Calculated properties

At the ωB97X-D3(BJ) level, the reactant complex of the gas-phase abstraction Pt(CH3)2(cod) + OH → Pt(CH2)(CH3)(cod) + H2O (doublet; cod: 1,5-cyclooctadiene) shows a C–H separation for the bond that undergoes scission in the reaction of 1.10 Å, a C-H Mayer bond order (bond broken by the reaction) of 0.94, a separation of the oxygen and hydrogen atoms between which the reaction forms a bond of 2.66 Å and a MBO of the O–H bond that forms in the reaction of 0.00. At the ωB97X-D3(BJ) level, the transition state of the gas-phase abstraction Ru(PhEt)(chd) + CH3 → Ru(cyclo[C(CHCH3)CHCHCHCHCH])(chd) + CH4 (doublet path; PhEt: ethylbenzene, chd: 1,3-cyclohexadiene) shows a distance between the C and H atoms of the bond being broken of 1.29 Å, a Mayer bond order for the C-H bond being cleaved of 0.53, a r(C–H) for the bond being formed of 1.40 Å and a Mayer bond order of the forming C-H bond of 0.51. According to ωB97X-D3(BJ), gaseous CHBr2⁻ (singlet, anion of: dibromomethyl radical) has a R_C–H of 1.102 Å, a C(center)–Br(ligand) distance of 2.043 Å, an angle subtended at C by two Br atoms of 105 degrees and an angle subtended at C by Br and H of 97 degrees. According to ωB97X-D3(BJ), the activated complex through which CH4 oxidatively adds to CuCl in the gas phase to yield CuH(CH3)Cl (S = 1 pathway) has a distance between the C and H atoms of the bond being broken of 1.74 Å, a Mayer bond order for the C-H bond being cleaved of 0.17, a r(Cu–C) for the bond being formed of 2.79 Å, a Mayer bond order of the forming Cu-C bond of 0.21, a r(Cu–H) for the bond being formed of 1.53 Å and a Mayer bond order of the forming Cu-H bond of 0.83. At the ωB97X-D3(BJ) level, the reactant complex of the gas-phase reaction Si(CH3)3(OCH3) + Si(O)(OSiH3)3 → Si(CH3)3(OCH2) + Si(OH)(OSiH3)3 (doublet; second reactant: a molecular model of a non-bridging oxygen, which is an Si-O radical; surface modeled: silica) shows a C–H separation for the bond that undergoes scission in the reaction of 1.10 Å, a C-H Mayer bond order (bond broken by the reaction) of 0.96, a separation of the oxygen and hydrogen atoms between which the reaction forms a bond of 2.99 Å and a MBO of the O–H bond that forms in the reaction of 0.00. At the ωB97X-D3(BJ) level, the reactant complex of the gas-phase abstraction Ru(PhEt)(chd) + OH → Ru(cyclo[C(CHCH3)CHCHCHCHCH])(chd) + H2O (doublet; PhEt: ethylbenzene, chd: 1,3-cyclohexadiene) shows a C–H separation for the bond that undergoes scission in the reaction of 1.10 Å, a C-H Mayer bond order (bond broken by the reaction) of 0.94, a separation of the oxygen and hydrogen atoms between which the reaction forms a bond of 2.62 Å and a MBO of the O–H bond that forms in the reaction of 0.00. According to ωB97X-D3(BJ), gaseous CHF2I (name: difluoroiodomethane) has a R_C–H of 1.090 Å, a C(center)–F(ligand) distance of 1.345 Å, a R_C–I of 2.134 Å, an angle subtended at C by two F atoms of 108 degrees, an angle subtended at C by F and H of 110 degrees and an angle subtended at C by F and I of 110 degrees. At the ωB97X-D3(BJ) level, the gas-phase reaction CH3CH2SH + Si(O)(OSiH3)3 → CH3CHSH + Si(OH)(OSiH3)3 (second reactant: a molecular model of a non-bridging oxygen, which is an Si-O radical; surface modeled: silica) shows a reacting C-H bond length in reactant 1 of 1.10 Å, a MBO of the reacting C–H bond in reactant 1 of 0.95 and a C Hirshfeld charge (reaction site, first reactant) of -0.09 e.